BaLaBiCl8 (C2) (+2% uniaxial strain along [010]) was studied in PBEsol, where its mean atomic volume equals 25.9 Å³/atom.
Within LDA, ordered InSb₀.₇₅As₀.₂₅ (P4̄3m) is found to have a mean atomic volume of 32.2 Å³/atom.
1T-HfSe₂ (-3% biaxial strain in the (0001) plane) was studied in CHGNet 0.3.0+D3(BJ) (machine-learned potential), where its mean atomic volume equals 23.3 Å³/atom.
Ca2AgSn (Amm2) (-1.2% biaxial strain in the (100) plane) was studied in revPBE, where its mean atomic volume equals 28.9 Å³/atom.